Computed values

We ran DFT (PBEsol) on a (10-10)-oriented trigonal Au<sub>2</sub>CuSn<sub>3</sub> surface (space group P-3m1, No. 164) (11.1 Å film) and found that its mean nearest-neighbour distance is 2.671 Å, its height difference between the highest and lowest nuclei in the film is 9.577 Å and its smallest interatomic separation is 2.582 Å.
When a (100) slab of tetragonal lanthanum copper oxyselenide (LaCuOSe) (space group P4/nmm, No. 129) (8.0 Å film) is calculated with DFT (r2SCAN), the mean nearest-neighbour distance is 2.336 Å, the height difference between the highest and lowest nuclei in the film is 6.197 Å and the smallest interatomic separation is 2.253 Å.
We ran DFT-LDA on a (11-20)-oriented β-niobium subnitride surface (7.8 Å film) and found that its mean nearest-neighbour distance is 2.085 Å, its height difference between the highest and lowest nuclei in the film is 6.513 Å and its smallest interatomic separation is 2.051 Å.
We ran DFT (PBE) on a (100)-oriented monoclinic TiWNi<sub>4</sub> surface (space group C2/m, No. 12) (7.8 Å film) and found that its mean nearest-neighbour distance is 2.532 Å, its height difference between the highest and lowest nuclei in the film is 6.455 Å and its smallest interatomic separation is 2.512 Å.
We ran DFT (PBEsol) on the (100) surface of NaN3 (space group C2/m) (14.8 Å film) and found that its mean nearest-neighbour distance is 1.503 Å, its height difference between the highest and lowest nuclei in the film is 12.66 Å and its smallest interatomic separation is 1.176 Å.
When a (110) slab of cubic ruthenium metal (Ru) (space group Fm-3m, No. 225) (6.7 Å film) is calculated with DFT (PBEsol), the mean nearest-neighbour distance is 2.541 Å, the height difference between the highest and lowest nuclei in the film is 5.042 Å and the smallest interatomic separation is 2.521 Å.
When a (001) slab of monoclinic aluminium tantalate (AlTaO<sub>4</sub>) (space group C2/m, No. 12) (12.4 Å film) is calculated with DFT (PBE), the mean nearest-neighbour distance is 1.876 Å, the height difference between the highest and lowest nuclei in the film is 10.83 Å and the smallest interatomic separation is 1.806 Å.
When a sheet of GeSb2Te4 (space group R3m) (2 layers) is calculated with r2SCAN+rVV10, the mean nearest-neighbour distance is 2.966 Å, the thickness d from the bottommost to the topmost atom is 25.20 Å and the average layer-to-layer distance is 14.15 Å.
We ran DFT (PBEsol) on the (100) surface of VWN2 (space group Imm2) (5.6 Å film) and found that its mean nearest-neighbour distance is 2.012 Å, its height difference between the highest and lowest nuclei in the film is 4.018 Å and its smallest interatomic separation is 1.964 Å.
We ran DFT-LDA on a (100)-oriented orthorhombic InGa<sub>2</sub>Al<sub>2</sub>P<sub>5</sub> surface (space group Imm2, No. 44) (7.8 Å film) and found that its mean nearest-neighbour distance is 2.342 Å, its height difference between the highest and lowest nuclei in the film is 6.699 Å and its smallest interatomic separation is 2.302 Å.
We ran DFT (PBEsol) on a (101) slab of tetragonal copper(II) oxide (CuO) (space group P4<sub>2</sub>/mmc, No. 131) (7.6 Å film) and found that its mean nearest-neighbour distance is 1.867 Å, its height difference between the highest and lowest nuclei in the film is 6.110 Å and its smallest interatomic separation is 1.830 Å.
We ran DFT (PBE) on a (010)-oriented orthorhombic ordered PdGe<sub>0.5</sub>Si<sub>0.5</sub> surface (space group Pmc2<sub>1</sub>, No. 26) (18.8 Å film) and found that its mean nearest-neighbour distance is 2.471 Å, its height difference between the highest and lowest nuclei in the film is 17.68 Å and its smallest interatomic separation is 2.373 Å.
We ran DFT (PBE) on a (010)-oriented orthorhombic RhCoAs surface (space group Pnma, No. 62) (7.6 Å film) and found that its mean nearest-neighbour distance is 2.369 Å, its height difference between the highest and lowest nuclei in the film is 5.905 Å and its smallest interatomic separation is 2.306 Å.
When a sheet of rhombohedral MoSeTe (space group R3m, No. 160) (4 layers) is calculated with PBE+D3(BJ), the mean nearest-neighbour distance is 2.598 Å, the thickness d from the bottommost to the topmost atom is 23.14 Å and the average layer-to-layer distance is 6.549 Å.
When a (11-20)-oriented trigonal InAl<sub>2</sub>P<sub>3</sub> surface (space group P3m1, No. 156) (6.0 Å film) is calculated with DFT (r2SCAN), the mean nearest-neighbour distance is 2.364 Å, the height difference between the highest and lowest nuclei in the film is 4.646 Å and the smallest interatomic separation is 2.308 Å.
We ran DFT (PBE) on the (001) surface of rock-salt PbTe (space group Fm-3m) (13.1 Å film) and found that its mean nearest-neighbour distance is 3.080 Å, its height difference between the highest and lowest nuclei in the film is 9.957 Å and its smallest interatomic separation is 3.062 Å.